Computed values

When the Rb_i^{×} defect in Rb2SeCl6 (space group Fm-3m) (simulation box of 36 atoms) is calculated with GGA-PBEsol, the total magnetization of the cell is 1 μB and the largest on-site spin moment is 0.387 μB.
When a vanadium atom occupying a zirconium lattice site in a sheet of ZrS2 (V doping level: 25%) is calculated with MS2, the total magnetization of the cell is 1 μB and the largest on-site spin moment is 1.136 μB.
When the Vac_S^{×} defect (site 7 of 8) in SnNb2MoS8 (space group P3m1) (simulation box of 36 atoms) is calculated with HSE12, the total magnetization of the cell is 7.875 μB and the largest on-site spin moment is 0.637 μB.
When the Vac_Br^{×} defect (next to 2 Ca and 1 Hg) in Ca2HgBr6 (space group C2/m) (simulation box of 27 atoms) is calculated with LDA (remark: doubtful), the total magnetization of the cell is 0.500 μB and the largest on-site spin moment is 0.241 μB.
We ran GGA-PBEsol on the Ba_Hf defect in HfSiO4 (space group I41/amd) (sublattice concentration 1/8) and found that its total magnetization of the cell is 1.997 μB and its largest on-site spin moment is 0.165 μB.
When the Ta_Mg defect in MgLa2GeO6 (space group R-3) (sublattice concentration 1/4) is calculated with GGA-PBEsol, the total magnetization of the cell is 3 μB and the largest on-site spin moment is 0.965 μB.
We ran AM05 on Bi substituting for Se in BeAg2GeSe4 (space group I-4) (1 in 16) and found that its total magnetization of the cell is 1 μB and its largest on-site spin moment is 0.356 μB.
We ran WC on the Sn_Sb defect in ordered In0.5Al0.5P0.5Sb0.5 (space group Cc) (sublattice concentration 1/8) (remark: doubtful) and found that its total magnetization of the cell is 0.382 μB and its largest on-site spin moment is 0.103 μB.
When Ir substituting for Rh in YbRh2 (space group Fd-3m) (1 in 16) is calculated with r²SCAN (remark: doubtful; 4f moments left out), the total magnetization of the cell is 2.15 μB.
We ran GGA-PBEsol on Pb substituting for Li (next to 6 Cl) in Li4Cl3Br (space group Pm-3m) (1 in 32) and found that its total magnetization of the cell is 0.997 μB and its largest on-site spin moment is 0.291 μB.
We ran GGA-PBEsol on the P_Te defect (site 3 of 4) in MgCd5S2Te4 (space group P3m1) (sublattice concentration 1/12) (remark: doubtful) and found that its total magnetization of the cell is 0.183 μB and its largest on-site spin moment is 0.035 μB.
We ran GGA-PBEsol on a neutral N vacancy (site 3 of 4) in InAlN2 (space group Pmn21) (32-atom cell) (remark: doubtful) and found that its total magnetization of the cell is 0.499 μB and its largest on-site spin moment is 0.017 μB.
We ran r2SCAN+rVV10 on the Sn_Ga defect in Na3GaI4 (space group I4/mmm) (sublattice concentration 1/4) (remark: doubtful) and found that its total magnetization of the cell is 0.333 μB and its largest on-site spin moment is 0.156 μB.
We ran vdW-DF-cx on the Sb_Se defect in HgAl2SeTe3 (space group P1) (sublattice concentration 1/5) and found that its total magnetization of the cell is 1 μB and its largest on-site spin moment is 0.577 μB.
We ran r²SCAN on the Ca_Sc defect in monoclinic wolframite ScNbO4 (sublattice concentration 1/4) and found that its total magnetization of the cell is 1 μB and its largest on-site spin moment is 0.104 μB.
We ran optB86b-vdW on a neutral Fr vacancy (8-fold site) in Fr2AsP2 (space group Fmmm) (30-atom cell) (remark: doubtful) and found that its total magnetization of the cell is 0.495 μB and its largest on-site spin moment is 0.023 μB.